Calculated properties

Q: What does r2SCAN+rVV10 on rescaled PBEsol geometries give for the [11̄0] step on the (110) surface of RuAl (space group Pm3̄m) (stepped (2 2 1̄) surface, 6.0 Å terraces separated by unreconstructed monolayer-high steps, edge termination favored by PBEsol at the middle of the chemical potential range, least coordinated site Al with 7 neighbors, 0.5 Al atoms per period above the bulk-plus-terrace count) (remark: this method missed its lab check)?
A: The step formation energy per period (chemical potentials midway between the pure elements' limits) is 244 meV, the step formation energy per length (chemical potentials midway between the pure elements' limits) is 57.9 meV/Å, the step formation energy per period (Ru-rich, at pure Ru's chemical potential) is 594 meV and the step formation energy per period (Al-rich, at pure Al's chemical potential) is -106 meV.

Q: What does RPBE on rescaled PBEsol geometries give for the [011] step on the (100) surface of Cu (space group Fm3̄m) (vicinal model: unreconstructed (11 1̄ 1), single-height steps, terrace width = 13.9 Å) (remark: the same calculation in r2SCAN+rVV10 missed its lab check)?
A: The step formation energy per period is 118 meV and the step formation energy per length is 45.4 meV/Å.

Q: What does GGA-PBEsol give for the A-type step on the (111) surface of Al₃Sc (L12 structure, unreconstructed, one layer high, from the vicinal (112) surface with terraces 6.7 Å wide, second lowest-energy edge termination in PBEsol at midway chemical potentials, whose least coordinated atom is Al with 7 neighbours, with 0.33 fewer Sc atoms per period than the crystal and its terraces would have) (remark: the same calculation in r2SCAN+rVV10 missed its lab check)?
A: The step formation energy per period (chemical potentials midway between the pure elements' limits) is 837 meV, the step formation energy per length (chemical potentials midway between the pure elements' limits) is 145.3 meV/Å, the step formation energy per period (Al-rich, at pure Al's chemical potential) is 524 meV and the step formation energy per period (Sc-rich, at pure Sc's chemical potential) is 1151 meV.

Task: estimate the GGA-PBEsol result for the step along [1-11] on the (110) surface of NiAl (space group Pm-3m) (unreconstructed, one layer high, from the vicinal (3 2 -1) surface with terraces 5.8 Å wide) (remark: the same calculation in r2SCAN+rVV10 missed its lab check).
Answer: step formation energy per period 728 meV and step formation energy per length 146.9 meV/Å